DFT results

We ran a mean-field microkinetic model on r2SCAN+rVV10//rev-vdW-DF2 (worse than guessing on published processes) on thermal ALD of Rh on Rh(111) using Rh(acac)(CO)2 and O2 (doses: 10 Pa for 2 s then 100 Pa for 10 s, with 5 s purges, acac: acetylacetonate) (remark: this model missed its lab check; depends on steps whose barriers are unknown; the model has no sink for the precursor's carbon, so any that stays limits growth; the slab's lower magnetic state isn't used; unlimited, CVD-like growth from an endless supply of gas, with solid C favoured) and found that its net Rh growth per cycle (400 °C) is 20 atoms/nm².